First-principles data

At the ωB97X-D3(BJ) level, the complex of AlH(CH3)Cl with Ti(CH3)Cl3 formed when AlH(CH3)2 and TiCl4 exchange ligands in the gas phase (total electron spin 0) shows a d(Ti–C) for the bond formed by the reaction of 2.04 angstrom and a Mayer bond index of the Ti-C bond that the reaction creates of 1.21.
According to ωB97X-D3(BJ), gaseous TiEt4 (name: tetraethyltitanium) has a distance from central Ti to ligand C of 2.068 angstrom, a smallest ∠(C–Ti–C) of 109 ° and a θ_max(C–Ti–C) of 111 °.